DFT results

RPBE + transition-state theory with a kT/h prefactor gives a near-interface Al-O bond (regular, non-defective) in the Al2O3/Si(001) stack (1.8 Å into the amorphous Al2O3 from interface 1, the upper (001) face of Si against Al2O3, total charge 0, reaction: Al-O + H2 → Al-H + H-O) (remark: one path at one site in one model; not checked against measurements) an order of magnitude, log10(k/s⁻¹), of the forward rate with zero-point vibrational energy correction at 125 °C of -6.4, an order of magnitude, log10(k/s⁻¹), of the forward rate with zero-point vibrational energy correction at 400 °C of 1.7, a log10 of the ZPE-corrected reverse rate constant in s⁻¹ at 125 °C of 7.7 and a log10 of the ZPE-corrected reverse rate constant in s⁻¹ at 400 °C of 10.1. r2SCAN+rVV10 predicts that HfO2 (Pbcn, SG 60) with cerium at 12.5% of cation sites (clamped to the polar phase's (001) plane at -2% biaxial strain, in its own lowest orientation, one quasi-random Hf28Ce4O64 cell) (remark: not checked against measurements) has a shortest edge length of the pseudo-cubic unit cell of 4.971 Å, a median of the three pseudocubic lattice parameters of 5.167 Å and a length of the longest pseudocubic cell edge of 5.647 Å.